Simulation summary

| Crystal | Symmetry | Method | Energy of formation [eV/atom] | observed |
|---|---|---|---|---|
| BaGa4 | I4/mmm, no. 139 | PBE | -0.46 | - |
| Sr3Ca2Ti2O7(O2)2 | C2/m, no. 12 | r²SCAN | -2.93 | - |
| ScAlCO | P63mc, no. 186 | r2SCANh | -1.96 | - |
| Pr2YPt2 | C2/m, no. 12 | r²SCAN | -1.04 | - |
| CdAl2Te4 | I-42m | r²SCAN | -0.57 | - |
| Na2MoO4 | C2/m | r²SCAN | -2.19 | Na2MoO4 (Fd-3m): formation enthalpy = -1466 kJ/mol (298 K) |
| Ba2OTe | R-3m, no. 166 | r²SCAN | -2.22 | - |
| Ba3BiO | Pm-3m | PBE | -1.49 | - |